DFT results

We ran DD-r2SCAN on nitrogen at the oxygen position in hexagonal La2O3 [P-3m1, no. 164] (μ_tot(q = +1) = 0 μB, μ_tot(q = 0) = 1 μB, q = 0 in a metastable atomic configuration) (remark: one charge is never the lowest (negative U); such values missed their lab check) and found that its vertical emission energy if radiative (electron capture at charge +1) is 0.11 eV and its vertical photoionization energy (electron release from charge 0) is 2.42 eV.
We ran HSE06 on C on O's site next to interstitial Cu in alpha-quartz SiO2 [P3221] (net spin 1 μB at charge 0 and 0 μB at charge -1, in a metastable form at charge 0) (remark: such energies were too low in their lab check) and found that its vertical emission energy if radiative (electron capture at charge 0) is 2.19 eV, its vertical photoionization energy (electron release from charge -1) is 4.78 eV, its vertical emission energy if radiative (hole capture at charge -1) is 3.04 eV and its vertical photoionization energy (hole release from charge 0) is 5.64 eV.
When arsenic at the silicon position neighboring phosphorus at the carbon position in 4H-SiC (at the h site of C and the k site of Si, spin moment 1 μB in charge state +1 and 0 μB in charge state 0) is calculated with DD-r2SCAN (remark: one charge is never the lowest (negative U); the same atoms are lower as another defect; such values missed their lab check), the vertical emission energy if radiative (electron capture at charge +1) is 0.26 eV, the vertical photoionization energy (electron release from charge 0) is 1.59 eV, the vertical emission energy if radiative (hole capture at charge 0) is 1.92 eV and the vertical photoionization energy (hole release from charge +1) is 3.24 eV.
We ran DD-r2SCAN on indium at the hafnium position in o-HfO2 [Pca2_1, no. 29] (total magnetic moment 2 μB for q = +1 and 1 μB for q = 0) (remark: the same atoms are lower as another defect; such values missed their lab check) and found that its vertical emission energy if radiative (electron capture at charge +1) is 4.57 eV and its vertical photoionization energy (hole release from charge +1) is 2.30 eV.
When interstitial Ta in wurtzite GaN [P63mc] (net spin 1 μB at charge +4 and 0 μB at charge +3, in a metastable form at charge +4) is calculated with HISS (remark: the same atoms are lower as another defect; an unsure charge correction; such values missed their lab check), the vertical emission energy if radiative (electron capture at charge +4) is 2.15 eV, the vertical photoionization energy (electron release from charge +3) is 3.77 eV, the vertical emission energy if radiative (hole capture at charge +3) is 0.29 eV and the vertical photoionization energy (hole release from charge +4) is 1.91 eV.
When magnesium on a lattice site in diamond (C) (total magnetic moment 1 μB for q = -1 and 0 μB for q = -2) is calculated with HISS (remark: such values missed their lab check), the vertical emission energy if radiative (electron capture at charge -1) is 2.57 eV, the vertical photoionization energy (electron release from charge -2) is 2.93 eV, the vertical emission energy if radiative (hole capture at charge -2) is 3.09 eV and the vertical photoionization energy (hole release from charge -1) is 3.45 eV.
We ran DD-r2SCAN on iridium at the zirconium position in monoclinic ZrO2 (total magnetic moment 2 μB for q = +1 and 1 μB for q = 0) (remark: the spin is unsure; the host also self-traps holes; such values missed their lab check) and found that its vertical emission energy if radiative (hole capture at charge 0) is 1.22 eV and its vertical photoionization energy (hole release from charge +1) is 2.97 eV.
When platinum on a lattice site neighboring an interstitial lithium atom in diamond cubic Si [Fd-3m, no. 227] (total magnetic moment 0 μB for q = +1 and 1 μB for q = 0) is calculated with r²SCAN (remark: the spin is unsure; such energies were too low in their lab check), the vertical emission energy if radiative (electron capture at charge +1) is 0.37 eV, the vertical photoionization energy (electron release from charge 0) is 0.53 eV, the vertical emission energy if radiative (hole capture at charge 0) is 0.24 eV and the vertical photoionization energy (hole release from charge +1) is 0.40 eV.
When cobalt at the yttrium position in cubic Y2O3 (Y sublattice position coordinated by 6 O atoms, mean separation 2.28 Å, total spin magnetization 6 μB (charge state +2), 5 μB (charge state +1), metastable state of the +1 defect) is calculated with HSE06 (remark: the same atoms are lower as another defect; the spin is unsure; a lower electronic state was found; such energies were too low in their lab check), the vertical emission energy if radiative (electron capture at charge +2) is 3.79 eV.
We ran r²SCAN on an interstitial hydrogen atom in B1 MgO (total magnetic moment 1 μB for q = 0 and 0 μB for q = -1) (remark: one charge is never the lowest (negative U); such energies were too low in their lab check) and found that its vertical emission energy if radiative (electron capture at charge 0) is 0.26 eV, its vertical photoionization energy (electron release from charge -1) is 3.90 eV, its vertical emission energy if radiative (hole capture at charge -1) is 1.79 eV and its vertical photoionization energy (hole release from charge 0) is 5.43 eV.
We ran HSE06 on cobalt at the titanium position in rutile TiO2 [P4_2/mnm, no. 136] (total magnetic moment 2 μB for q = +1 and 1 μB for q = 0) (remark: one charge is never the lowest (negative U); the same atoms are lower as another defect; depends on the cell's size; such energies were too low in their lab check) and found that its vertical emission energy if radiative (electron capture at charge +1) is 1.77 eV.
When a boron interstitial in zinc-blende BN (μ_tot(q = +1) = 0 μB, μ_tot(q = 0) = 1 μB, q = +1 in a metastable atomic configuration) is calculated with DD-r2SCAN (remark: such values missed their lab check), the vertical emission energy if radiative (electron capture at charge +1) is 1.03 eV, the vertical photoionization energy (electron release from charge 0) is 4.68 eV, the vertical emission energy if radiative (hole capture at charge 0) is 2.00 eV and the vertical photoionization energy (hole release from charge +1) is 5.65 eV.
We ran HSE06 on molybdenum at the gallium position in beta-Ga2O3 [C2/m, no. 12] (6-fold O-coordinated Ga site, mean distance 2.00 Å, total magnetic moment 1 μB for q = +2 and 2 μB for q = +1) (remark: the host also self-traps holes; such energies were too low in their lab check) and found that its vertical emission energy if radiative (hole capture at charge +1) is 1.08 eV and its vertical photoionization energy (hole release from charge +2) is 3.08 eV.
We ran r²SCAN on Zn on Ga's site next to a vacancy of Ga in InGaZnO4 [P2/m] (with its cations ordered, net spin 3 μB at charge +1 and 2 μB at charge 0, in a metastable form at charge +1) (remark: the same atoms are lower as another defect; one charge would lose its carrier to a band; such energies were too low in their lab check) and found that its vertical emission energy if radiative (electron capture at charge +1) is 1.42 eV and its vertical photoionization energy (hole release from charge +1) is 0.37 eV.
When boron at the aluminum position neighboring an interstitial hydrogen atom in wurtzite AlN (total magnetic moment 0 μB for q = +1 and 1 μB for q = 0) is calculated with r²SCAN (remark: one charge is never the lowest (negative U); such energies were too low in their lab check), the vertical emission energy if radiative (electron capture at charge +1) is 0.38 eV, the vertical photoionization energy (electron release from charge 0) is 2.42 eV, the vertical emission energy if radiative (hole capture at charge 0) is 2.48 eV and the vertical photoionization energy (hole release from charge +1) is 4.52 eV.
We ran DD-r2SCAN on magnesium at the tin position in rutile SnO2 (total magnetic moment 2 μB for q = 0 and 1 μB for q = -1) (remark: such values missed their lab check) and found that its vertical emission energy if radiative (electron capture at charge 0) is 0.98 eV, its vertical photoionization energy (electron release from charge -1) is 3.60 eV, its vertical emission energy if radiative (hole capture at charge -1) is 0.39 eV and its vertical photoionization energy (hole release from charge 0) is 3.01 eV.
We ran DD-r2SCAN on Ge on Si's site next to Ge on Si's site in β-Si3N4 [P63/m] (net spin 1 μB at charge -1 and 0 μB at charge -2, in a metastable form at charge -1) (remark: it has rearranged away from the named sites; one charge is never the lowest (negative U); such values missed their lab check) and found that its vertical emission energy if radiative (electron capture at charge -1) is 1.50 eV, its vertical photoionization energy (electron release from charge -2) is 4.33 eV, its vertical emission energy if radiative (hole capture at charge -2) is 2.62 eV and its vertical photoionization energy (hole release from charge -1) is 5.45 eV.
When Ta on Hf's site in HfZrO4 [Pc] (net spin 1 μB at charge 0 and 2 μB at charge -1) is calculated with r²SCAN (remark: the host also self-traps holes; such energies were too low in their lab check), the vertical emission energy if radiative (hole capture at charge -1) is 3.51 eV.
When zinc at the aluminum position in alpha-Al2O3 (total magnetic moment 2 μB for q = +1 and 1 μB for q = 0) is calculated with DD-r2SCAN (remark: such values missed their lab check), the vertical emission energy if radiative (electron capture at charge +1) is 7.04 eV, the vertical photoionization energy (electron release from charge 0) is 9.79 eV, the vertical emission energy if radiative (hole capture at charge 0) is 0.36 eV and the vertical photoionization energy (hole release from charge +1) is 3.11 eV.
We ran HISS on sulfur at the arsenic position neighboring a gallium vacancy defect in zinc-blende GaAs [F-43m, no. 216] (total magnetic moment 1 μB for q = -1 and 0 μB for q = -2) (remark: such values missed their lab check) and found that its vertical emission energy if radiative (electron capture at charge -1) is 0.64 eV, its vertical photoionization energy (electron release from charge -2) is 1.25 eV, its vertical emission energy if radiative (hole capture at charge -2) is 0.46 eV and its vertical photoionization energy (hole release from charge -1) is 1.08 eV.
We ran HISS on a sulfur vacancy defect in 2H-WS2 [P6_3/mmc, no. 194] (total magnetic moment 0 μB for q = 0 and 1 μB for q = -1) (remark: such values missed their lab check) and found that its vertical emission energy if radiative (electron capture at charge 0) is 0.50 eV, its vertical photoionization energy (electron release from charge -1) is 0.72 eV, its vertical emission energy if radiative (hole capture at charge -1) is 0.93 eV and its vertical photoionization energy (hole release from charge 0) is 1.15 eV.
We ran HISS on titanium at the aluminum position in zinc-blende AlAs [F-43m, no. 216] (total magnetic moment 0 μB for q = +1 and 1 μB for q = 0) (remark: such values missed their lab check) and found that its vertical emission energy if radiative (electron capture at charge +1) is 1.69 eV, its vertical photoionization energy (electron release from charge 0) is 2.12 eV, its vertical emission energy if radiative (hole capture at charge 0) is 0.26 eV and its vertical photoionization energy (hole release from charge +1) is 0.69 eV.
When zinc at the indium position neighboring an indium vacancy defect in bixbyite In2O3 [Ia-3, no. 206] (first In site 6-coordinate by O, mean 2.18 Å, second In site 6-coordinate by O, mean 2.19 Å, spin-only moments 4 μB (charge +2) and 3 μB (charge +1)) is calculated with HISS (remark: the same atoms are lower as another defect; the spin is unsure; such values missed their lab check), the vertical emission energy if radiative (electron capture at charge +2) is 1.34 eV.
When silver at the zinc position neighboring an oxygen vacancy defect in zincite (ZnO) (total magnetic moment 1 μB for q = +2 and 0 μB for q = +1) is calculated with DD-r2SCAN (remark: such values missed their lab check), the vertical emission energy if radiative (electron capture at charge +2) is 1.72 eV and the vertical photoionization energy (hole release from charge +2) is 1.63 eV.
When an oxygen vacancy defect in rutile GeO2 [P4_2/mnm, no. 136] (total magnetic moment 1 μB for q = +1 and 0 μB for q = 0) is calculated with HSE06 (remark: one charge is never the lowest (negative U); such energies were too low in their lab check), the vertical emission energy if radiative (electron capture at charge +1) is 0.07 eV, the vertical photoionization energy (electron release from charge 0) is 2.66 eV, the vertical emission energy if radiative (hole capture at charge 0) is 1.11 eV and the vertical photoionization energy (hole release from charge +1) is 3.70 eV.
We ran r²SCAN on a selenium antisite on the zinc site in zinc-blende ZnSe [F-43m, no. 216] (total magnetic moment 0 μB for q = +2 and 1 μB for q = +1) (remark: a lower electronic state was found; one charge would lose its carrier to a band; such energies were too low in their lab check) and found that its vertical emission energy if radiative (electron capture at charge +2) is 1.11 eV and its vertical photoionization energy (hole release from charge +2) is 0.77 eV.
When cobalt at the gallium position in zinc-blende GaP (total magnetic moment 2 μB for q = 0 and 3 μB for q = -1) is calculated with DD-r2SCAN (remark: depends on the cell's size; such values missed their lab check), the vertical emission energy if radiative (electron capture at charge 0) is 2.04 eV, the vertical photoionization energy (electron release from charge -1) is 2.15 eV, the vertical emission energy if radiative (hole capture at charge -1) is 0.20 eV and the vertical photoionization energy (hole release from charge 0) is 0.31 eV.